Fm-3m NiSi2(111) on P-6m2 WC(10-11), fit 2 was studied in r2SCAN+rVV10, where its W<sub>sep</sub> equals 3.19 J/m^2, its minimum interfacial distance equals 1.96 Å and its contact potential V<sub>c</sub> equals 0.405 eV.

Within r2SCAN+rVV10, a P2<sub>1</sub>/m ZrTe<sub>3</sub>(001)/Pnma YScO<sub>3</sub>(001) stack (remark: this method failed a lab check: work of separation) is found to have a W<sub>sep</sub> of 0.477 J/m^2.